| Compound | Symmetry | Functional | Result | expt. |
|---|---|---|---|---|
| Nb2GeC MAX phase | P63/mmc | r2SCAN meta-GGA | crystal density 7.82 g/cc; formation energy ΔE$_{cp}$ relative to the most competing phases -13 meV/atom; atomization energy per atom 6.69 eV atom⁻¹; total DOS at the Fermi energy 0.33 per eV per atom | density 7.7 g/cm³ (theoretical density from lattice parameters) |
| Mg3O(CN2)2 | P-3m1 | r2SCAN meta-GGA | crystal density 2.71 g/cc; formation energy ΔE$_{cp}$ relative to the most competing phases 28 meV/atom; atomization energy per atom 5.41 eV atom⁻¹ | - |
| CaIn2S4 | Fd-3m | r2SCAN meta-GGA | crystal density 3.80 g/cc; formation energy ΔE$_{cp}$ relative to the most competing phases 64 meV/atom; atomization energy per atom 3.86 eV atom⁻¹ | density 4.198 g/cm³ (spinel, X-ray density) |
| tetragonal BeSr$_{2}$N$_{2}$ | I4/mmm, No. 139 | r2SCAN meta-GGA | crystal density 4.09 g/cc; formation energy ΔE$_{cp}$ relative to the most competing phases -32 meV/atom; atomization energy per atom 4.38 eV atom⁻¹ | - |
| orthorhombic Ni$_{8}$O$_{9}$ | Immm, No. 71 | r²SCAN+U | crystal density 6.32 g/cc; total DOS at the Fermi energy 0.257 per eV per atom | - |
| orthorhombic VO$_{2}$H | Pmn2$_{1}$, No. 31 | r²SCAN+rVV10 | crystal density 4.31 g/cc; formation energy ΔE$_{cp}$ relative to the most competing phases 12 meV/atom; atomization energy per atom 5.34 eV atom⁻¹; total DOS at the Fermi energy 0.32 per eV per atom | VO2H (montroseite, Pnma): density 4 g/cm³ |
| orthorhombic V$_{5}$O$_{12}$ | Imm2, No. 44 | r²SCAN+U | crystal density 3.77 g/cc; formation energy ΔE$_{cp}$ relative to the most competing phases 160 meV/atom | - |
| tetragonal PbF$_{2}$ | I-42m, No. 121 | r²SCAN+rVV10 | crystal density 8.74 g/cc; formation energy ΔE$_{cp}$ relative to the most competing phases 22 meV/atom; atomization energy per atom 4.19 eV atom⁻¹ | PbF2 (PbCl2 type, Pnma): cohesive energy 244.2 kcal/mol; PbF2 (phase not stated): density 8.24 g/cm³ (293 K, one of two values) |
| W3O4Cl8 | P1 | r²SCAN+rVV10 | crystal density 4.50 g/cc; formation energy ΔE$_{cp}$ relative to the most competing phases 16 meV/atom; atomization energy per atom 4.71 eV atom⁻¹ | - |
| monoclinic Mn$_{3}$Sb$_{2}$Te$_{2}$ | C2/m, No. 12 | DFT (PBE) | crystal density 6.94 g/cc; formation energy ΔE$_{cp}$ relative to the most competing phases 18 meV/atom; atomization energy per atom 3.21 eV atom⁻¹; total DOS at the Fermi energy 0.47 per eV per atom | - |
| orthorhombic MgPtC$_{2}$N$_{2}$ | Amm2, No. 38 | r2SCAN meta-GGA | crystal density 5.17 g/cc; formation energy ΔE$_{cp}$ relative to the most competing phases 264 meV/atom; atomization energy per atom 5.61 eV atom⁻¹; total DOS at the Fermi energy 0.06 per eV per atom | - |
| BaGdAuSe3 | Cmcm | DFT (PBE) | crystal density 7.31 g/cc; formation energy ΔE$_{cp}$ relative to the most competing phases 7 meV/atom; atomization energy per atom 4.28 eV atom⁻¹ | - |
| tetragonal PdYBC | P4/nmm, No. 129 | r²SCAN+rVV10 | crystal density 6.72 g/cc; formation energy ΔE$_{cp}$ relative to the most competing phases 49 meV/atom; atomization energy per atom 6.34 eV atom⁻¹; total DOS at the Fermi energy 0.19 per eV per atom | - |
| monoclinic MoMn$_{2}$O$_{5}$ | C2/m, No. 12 | r²SCAN+U | crystal density 3.87 g/cc; formation energy ΔE$_{cp}$ relative to the most competing phases 52 meV/atom | - |
| alpha-PdCl2 | Pnnm | optB86b-vdW | crystal density 4.31 g/cc; formation energy ΔE$_{cp}$ relative to the most competing phases 38 meV/atom | density 4 g/cm³ (rhombic) |
| orthorhombic KDy₂NiO₅ | Immm, orthorhombic | r²SCAN+U | crystal density 7.10 g/cc; formation energy ΔE$_{cp}$ relative to the most competing phases 22 meV/atom; total DOS at the Fermi energy 0.27 per eV per atom | - |
| monoclinic ThSe$_{3}$ | P2$_{1}$/m, No. 11 | rev-vdW-DF2 | crystal density 6.74 g/cc; formation energy ΔE$_{cp}$ relative to the most competing phases 39 meV/atom | density 6.69 g/cm³ (ZrSe3 type, directly measured, not X-ray) |
| tetragonal Os$_{2}$IrO$_{6}$ | P4$_{2}$/mnm, No. 136 | r2SCAN meta-GGA | crystal density 11.60 g/cc; atomization energy per atom 5.53 eV atom⁻¹; total DOS at the Fermi energy 0.484 per eV per atom | - |
| C15 Ru$_{2}$Np | - | DFT (PBE) | crystal density 13.99 g/cc; formation energy ΔE$_{cp}$ relative to the most competing phases 90 meV/atom; atomization energy per atom 6.22 eV atom⁻¹; total DOS at the Fermi energy 2.32 per eV per atom | - |
| CsPF6 | R-3 | r2SCAN meta-GGA | crystal density 3.59 g/cc; formation energy ΔE$_{cp}$ relative to the most competing phases -231 meV/atom; atomization energy per atom 4.21 eV atom⁻¹ | - |
| orthorhombic CoCa$_{2}$O$_{2}$Br$_{2}$ | Cmce, No. 64 | r²SCAN+U+rVV10 | crystal density 4.30 g/cc; formation energy ΔE$_{cp}$ relative to the most competing phases 8 meV/atom | - |
| tetragonal FeCdI$_{4}$ | I-4, No. 82 | r²SCAN+rVV10 | crystal density 4.83 g/cc; formation energy ΔE$_{cp}$ relative to the most competing phases 50 meV/atom; atomization energy per atom 2.49 eV atom⁻¹ | - |
| triclinic AgSe$_{2}$Br$_{6}$ | P-1, No. 2 | r²SCAN+rVV10 | crystal density 4.54 g/cc; formation energy ΔE$_{cp}$ relative to the most competing phases 35 meV/atom; atomization energy per atom 2.11 eV atom⁻¹ | - |
| Ba2InTaO6 | P4/mmm | r2SCAN meta-GGA | crystal density 7.67 g/cc; atomization energy per atom 6.06 eV atom⁻¹ | - |